First-principles data

TlMn2AgTe4 (I-42m) / DFT (LDA) / mean electron mass: 0.58 electron masses
Zn3BeTe4 (I-42m), +2% equibiaxial strain in (001) / DFT-r2SCAN / volume: 27 Å³ per atom
LiKS (P-6m2) / optPBE-vdW / volume: 23 Å³ per atom
Al4CuTi (Amm2) / DFT-PBEsol / volume: 15 Å³ per atom
NiTiSi4 (P4/mmm), ε_biax = +1.6% in the (100) plane, all other strains zero / DFT-r2SCAN / electron-phonon coupling constant λ: 0.245 / electrons' mean free path at 300 K: 10.23 nm
PdBaGe3 (Fmm2) / DFT-HSE06 / density of states within about 0.4 eV of the Fermi level: 0.296 states/eV per atom
Al5NiY (P4/mmm) / MACE-MPA-0 (machine-learned potential) / energy of formation: -0.5 eV per atom
SnCo2Sc (Fm-3m), 10 GPa / DFT-PBEsol / lowest optical phonon at the zone centre (negative if imaginary): 209.5 cm⁻¹
RaAuSeF (P4/nmm) / DFT-PBEsol (remark: doubtful: the gap is so narrow that the bands may be inverted) / hole mass (harmonic mean over directions): 0.234 m_e
ZnCd2BeTe4 (R3m), +2% equibiaxial strain in (0001) / DFT-HSE06 / volume: 31 Å³ per atom
Mg3N2 (magnesium nitride) (P63/mmc) / DFT-PBEsol (remark: without LO-TO splitting) / top optical phonon: 668 cm⁻¹
Li2ThSr2S5 (C2/m) / MACE-MPA-0 (machine-learned potential) / bulk modulus: 47 GPa